orthorhombic PdY [Cmcm] by r2SCAN+SOC => heat of formation -0.9 eV per atom [observed: PdY (phase not stated): formation enthalpy = -190 kJ/mol, or -0.984 eV/atom (298 K, high temperature calorimetry)]
tetragonal AlP [P4$_{2}$/mnm] by r2SCAN+D3(BJ)-ATM => ε$_{s}$ 9 [observed: AlP (F-43m): static permittivity = 9.8 (300 K)]
L12 Mn$_{3}$Ge, (001)-plane biaxial strain: +1% by r2SCAN => net magnetization 2.4 μB/atom [observed: unstrained Mn3Ge (D0_22, I4/mmm): saturation moment per atom = 0.23 μB (298 K, composition Mn3.4Ge)]
trigonal Sn$_{2}$ZrTe$_{6}$ [P$\bar{3}$1m] by LDA (VWN) => near-Fermi-level density of states (DOS, window half-width ≈ 0.2 eV) 0.957 states/eV per atom
Ag2CuSbTe4 [I-42m] by PBEsol (remark: without LO-TO splitting) => highest Γ-point phonon frequency 179 1/cm
half-Heusler IrNbGe [F$\bar{4}$3m], under uniaxial strain of +3% in the [111] direction, other dimensions fixed by r2SCAN => E(ε) − E(0) 15.89 meV atom⁻¹, tension-positive uniaxial stress 9.413 GPa
NiYScSiO6 [R3] by LDA => net magnetization 0.2 μB/atom
monoclinic ordered Sn$_{0.75}$Ge$_{0.25}$Se$_{2}$ [C2] by r2SCAN => ε$_{s}$ 10
cubic TaTi$_{3}$N [Pm$\bar{3}$m] by HSE06 (remark: without LO-TO splitting) => highest Γ-point phonon frequency 582 1/cm
cubic LuBa$_{2}$PO$_{6}$ [Fm$\bar{3}$m], (001)-plane biaxial strain: +0.8% by r2SCAN+rVV10+SOC => E(ε) − E(0) 1.609 meV atom⁻¹, average in-plane stress (tensile positive) 2.542 GPa
rhombohedral Co$_{4}$P$_{4}$Se$_{3}$S [R3] by optPBE-vdW => heat of formation -0.5 eV per atom
ZrSiC2 [P3m1] by LDA => hole eff. mass (directional harmonic avg.) 0.371 mₑ
tetragonal Al$_{3}$Co$_{4}$Fe [P4/mmm], at the lattice parameters of FeCo$_{4}$Ga$_{3}$ by r2SCAN => lowest zone-center optical phonon frequency (negative if imaginary) 124.5 1/cm
Sc5Nb2O12 [C2/m] by r2SCAN => volume 12 Å3/atom
9R perovskite BaSiO$_{3}$, under uniaxial strain of -4.5% in the [1$\bar{1}$00] direction, other dimensions fixed by r2SCAN => lowest zone-center optical phonon frequency (negative if imaginary) 118.1 1/cm, mean electronic dielectric constant ε$_{∞}$ 3.694, long-wavelength index of refraction (isotropic average) 1.922 [observed: unstrained BaSiO3 (P212121): refractive index = 1.67]
delafossite GaAgO$_{2}$ [R$\bar{3}$m], +2.25% [1$\bar{1}$00]/[11$\bar{2}$0] shear strain by r2SCAN => E(ε) − E(0) 1.618 meV atom⁻¹, shear stress 1.891 GPa
cubic PtIrScZn [F$\bar{4}$3m] by HSE06 => near-Fermi-level density of states (DOS, window half-width ≈ 0.2 eV) 0.211 states/eV per atom, Fermi-surface average of v$_{F}$ 5.219 10⁵ m/s
tetragonal WV$_{4}$C$_{4}$ [I4/m] by HSE06 => computed energy gap 0.0 eV
Sc2SbS [R-3m] by SOGGA => lowest zone-center optical phonon frequency (negative if imaginary) 166.2 1/cm
tetragonal AgRh$_{2}$Ru [P4/mmm] by PBEsol => direction-averaged ρλ 6.206 10⁻¹⁶ Ω m², (ρλ)_ab 5.264 10⁻¹⁶ Ω m², ρλ along the c-axis 9.660 10⁻¹⁶ Ω m², Poisson's ratio (Voigt–Reuss–Hill average) 0.281, longitudinal acoustic velocity (polycrystalline average) 5.678 km s⁻¹, polycrystalline transverse sound velocity 3.133 km s⁻¹
trigonal MoWS$_{3}$Se [P3m1], [0001] axis strained uniaxially by +3.6% by PET-MAD-S 1.6+D3(BJ) (machine-learned potential) => volume 19 Å3/atom
cubic InNiPdCd [F$\bar{4}$3m] by LAK => heat of formation -0.2 eV per atom
ZrTi3S8 [R-3m], at 1.5 GPa by PBEsol (remark: without LO-TO splitting) => highest Γ-point phonon frequency 380 1/cm
tetragonal NiFe$_{2}$W [P4/mmm], 2.5 GPa by r2SCAN (remark: without LO-TO splitting) => highest Γ-point phonon frequency 284 1/cm
MgIrAgAl [F-43m] by MS2 => heat of formation -0.4 eV per atom
rhombohedral AlRuBiLaO$_{6}$ [R3] by PBEsol => bulk modulus K 184 GPa
rhombohedral WSc$_{6}$O$_{12}$ [R$\bar{3}$] by PBEsol (remark: without LO-TO splitting) => highest Γ-point phonon frequency 824 1/cm
tetragonal GaHg$_{2}$NaS$_{4}$ [I$\bar{4}$2m], at the lattice parameters of AgHg$_{2}$GaS$_{4}$ by r2SCAN => computed energy gap 1.3 eV
tetragonal AlIn$_{2}$ScN$_{4}$ [I$\bar{4}$] by MACE-MPA-0 (machine-learned potential) => bulk modulus K 126 GPa
Nb5VIn2 [I4/mmm] by MACE-MPA-0 (machine-learned potential) => volume 19 Å3/atom
MgIn2ZnF6 [Fm-3m] by HSE06 => computed energy gap 3.6 eV
monoclinic SnMgLi$_{2}$Te$_{4}$ [P2/m] by PBEsol => heat of formation -0.6 eV per atom